Simulation summary

## a single Sb adatom on Al(111)
r2SCAN+rVV10 results
remark: this method missed its lab check on barriers
hopping diffusion barrier in the easiest direction: 0.214 eV

## a single Cu adatom on two layers of pseudomorphic Zn on Cu(100)
PBEsol results
remark: not checked against measurements; the adatom is metastable, as it's lower once it enters or rearranges the surface; it may sink or react before it hops; the adatom is partly embedded, or the surface buckles under it; probably depends on the cell's size; the added element's arrangement is assumed
hopping diffusion barrier in the easiest direction: 0.207 eV

## single H atom adsorbed on Ru(10-10)
RPBE results
remark: the same calculation in r2SCAN+rVV10 missed its lab check on barriers; the program warned about an electronic state; the slab's magnetism may be an artefact
hopping diffusion barrier in the easiest direction: 0.123 eV

## a single Na adatom on Si(111), with one F on each top Si atom
rev-vdW-DF2 results
remark: the same calculation in r2SCAN+rVV10 missed its lab check on barriers; an idealized termination
hopping diffusion barrier in the easiest direction: 0.180 eV